{"compound": "sphalerite-type Al0.67Sc0.33N with 6.25% Mg occupancy of the cation sites and a compensating vacancy fraction of 2.08% on the N sites", "system": "cell and ions relaxed to zero stress, single Al29Sc16Mg3N47 SQS cell", "method": "HSE06 on r2SCAN+rVV10 geometries", "remark": "not checked against measurements", "energy relative to the wurtzite phase [meV per formula unit]": 134.1}
{"compound": "trigonal Ni2Al3", "space_group": "P-3m1", "system": "interstitial oxygen atom (O_i)", "method": "DFT-r2SCAN", "remark": "another form has nearly the same energy", "relaxation volume V_rel calculated with a supercell of 180 lattice sites [Å³]": 6.3, "shortest defect–Al distance [Å]": 1.84, "Bader charge of the O defect atom [e]": -1.76}
{"compound": "RuH2(PF3)3(ads) → RuH2(PF3)2(ads) + PF3(ads) on RuAl(100) with Al termination", "method": "rev-vdW-DF2", "d_TS(Ru-P), breaking bond [Å]": 2.60, "imaginary frequency of the transition state (magnitude, rigid slab) [cm-1]": 167, "net Bader charge of the adsorbate at the transition state [e]": -1.59, "ZPVE correction to the forward barrier height [eV]": -0.01}
{"compound": "the gas-phase dissociation Ta(O)H → TaO + H", "method": "ωB97M-V//ωB97X-D3(BJ)", "remark": "not checked against measurements; a ground state's spin is unsure", "bond strength (BDE, 0 K) [eV]": 2.45}
{"compound": "Si2N2O", "space_group": "Cmc21", "system": "vacancy of O, charge -1, spin 1/2, about C1 symmetry, nucleus: Si with 3 N at 1.79 to 1.84 Å and 1 Si at 2.38 Å, with the most spin", "method": "DD-PBE0 on HSE06 geometries", "spin density integrated over the atom's Voronoi cell [electrons]": 0.279}
{"compound": "non-crystalline In–Ga–Zn oxide with [In]:[Ga]:[Zn] = 2:1:1", "system": "In atom (bonded to 5 O; 2.69 Å from the defect) at an O vacancy (charge +2; the missing O was bonded to 3 In and 1 Zn; nearest metals In at 2.2 Å, In at 2.6 Å, Zn at 2.7 Å, In at 2.7 Å and In at 3.3 Å)", "method": "HSE06 on r2SCAN geometries", "remark": "such values missed their lab check, which had only other elements; a learned potential made the glass; includes a lasting rearrangement of the glass", "¹¹⁵In C_Q [MHz]": 259}
{"compound": "bixbyite indium oxide", "system": "ruthenium-on-indium substitution (RuIn), charge +2, spin 3/2, on the In site with 6 O at a mean 2.18 Å, about S6 symmetry, nucleus: O with 4 In at 2.11 to 2.25 Å, 4.01 Å from the atom with the most spin, mean of 6 alike", "method": "DD-PBE0 on HSE06 geometries", "isotropic ¹⁷O HFCC [MHz]": -0.59, "anisotropic ¹⁷O hyperfine coupling constant b (A∥ = a + 2b) [MHz]": -0.34, "¹⁷O NQCC [MHz]": 1.73, "spin density integrated over the atom's Voronoi cell [electrons]": 0.004}
{"compound": "substitutional vanadium at the Mo site with an adjacent H adatom in free-standing monolayer 2H-MoTe2", "method": "rev-vdW-DF2", "remark": "the same atoms are lower as another defect; a lower bound, as the guest's own compounds aren't counted; not checked against measurements", "defect formation energy (DFE) for charge state 0 (Mo-rich, V source: bcc V, H source: H2 gas) [eV]": 0.63, "defect formation energy (DFE) for charge state 0 (Te-rich, V source: bcc V, H source: H2 gas) [eV]": 0.10}
{"compound": "tetragonal P42/nmc Hf0.5Zr0.5O2 with Al and W substituting 6.25% and 3.12% of the cations, respectively", "system": "cell and ions relaxed to zero stress, single Zr15Hf14Al2WO64 SQS cell", "method": "r2SCAN+rVV10", "remark": "not checked against measurements; the tetragonal cell is distorted, and is tetragonal only on average; the cell is held, and may deform if free", "mean optical dielectric constant": 4.84}
{"compound": "bare p(2x2) Si(100) slab with buckled Si–Si dimers", "system": "band of the Si-N stretch of N bonded to two C and Si (mixed with the motion of the slab's own bonds; symmetric N-C stretch of CH3 bonded to N; one mode per cell) at the reacting site after the step SiMe3(NMe2) → SiMe3* + NMe2*, slab model with a cell area of 1.2 nm²", "method": "rev-vdW-DF2", "remark": "the product may have lower forms", "harm. freq. [cm-1]": 647}
{"compound": "amorphous In-Ga-Zn oxide (In:Ga:Zn = 3:1:2)", "system": "In atom (neighbours O at 2.02, 2.09, 2.14 and 2.21 Å; H at 1.81 Å; nearest metal Zn at 3.01 Å; 1.81 Å from the defect) at an O vacancy holding two H (charge +2; as one H on metal and a hydroxyl; the missing O was bonded to 4 In; nearest metals In at 2.0 Å, In at 2.2 Å, In at 2.3 Å, In at 2.5 Å and Ga at 3.5 Å)", "method": "DFT-r2SCAN", "remark": "such values missed their lab check, which had only other elements; a learned potential made the glass; includes a lasting rearrangement of the glass; the sign means little, as η is near 1", "¹¹⁵In C_Q [MHz]": -187, "quadrupolar asymmetry parameter η_Q": 0.99}
{"compound": "gas-phase dissociative electron attachment e⁻ + ScCl2(OEt) → ScCl(OEt) + Cl⁻", "method": "PBE0-D3(BJ)//ωB97X-D3(BJ)", "remark": "not checked against measurements", "thermochemical reaction threshold ΔE(0 K) [eV]": 1.67}
{"compound": "BBB_ads → B2_ads + B_ads on silicon-terminated TiSi2(111) with the C54 structure", "method": "harmonic transition-state theory on optB88-vdW//rev-vdW-DF2", "remark": "the same calculation in rev-vdW-DF2 missed its lab check on barriers; the surface itself rearranges; only an estimate, as no saddle converged", "log10(k_1/s⁻¹), forward step, T = 200 °C": 6.8, "log10(k_1/s⁻¹), forward step, T = 300 °C": 7.9, "log10(k_1/s⁻¹), forward step, T = 400 °C": 8.6, "base-10 logarithm of the per-site reverse rate constant in s⁻¹ at 300 °C and unit coverages": 5.6}
{"compound": "amorphous InGaZnO4", "system": "Zn atom (bonded to 4 O; 3.83 Å from the defect) (the higher in shift of 2 such) at an O vacancy holding two H (charge +2; as one H on metal and a hydroxyl; the missing O was bonded to 3 In and 1 Ga; nearest metals In at 2.1 Å, In at 2.2 Å, Ga at 2.3 Å, In at 2.4 Å and Ga at 3.4 Å)", "method": "DFT-r2SCAN", "remark": "not checked against measurements; a learned potential made the glass; without the cell's charged background, about 0.2 eV higher per unit of positive charge; with the core hole its sign may differ", "initial-state chemical shift of the Zn 1s binding energy from its mean in the defect-free film [eV]": 0.70, "change in the atom's initial-state Zn 1s binding energy on introducing the defect [eV]": -0.04}
{"compound": "amorphous SiO2 containing one OH for every six silicon atoms (simulated as Si36O75H6)", "system": "one H2O molecule, bottleneck geometry for a single cell: centre to nearest atom of the empty glass 1.8 Å, ring composition 7 Si and 7 O, shortest guest–glass separation H···O 1.76 Å", "method": "transition-state theory on r2SCAN+rVV10", "remark": "not checked against measurements; the glass is a bond-switching model; may hold only below about 10^1 Pa; a lower path may be missing; uncertain by an order of magnitude or more; a real film may be far more permeable", "log10 of that cell's dilute-gas permeability in mol/(m s Pa) at 25 °C": -26.1}
{"compound": "surface-hydroxylated α-Al2O3(0001) with bridge-bonded OH at an areal density of 15.3 nm⁻²", "system": "band of the C-H stretch of CH3 bonded to O (one mode per cell) at the reacting site after the step O-H* + Hf(OMe)4 → O-Hf(OMe)3* + MeOH, slab model with a cell area of 1.4 nm²", "method": "rev-vdW-DF2", "remark": "the product may have lower forms", "avg. bond length (stretching bonds) [Å]": 1.109}